Q: What does PBE+D3(BJ) give for the As_S defect (site 2 of 4) in W3MoS4Te4 (Pm) (1-in-8 replacement)?
A: The density of states within about 0.4 eV of the Fermi energy is 0.276 states/eV per atom.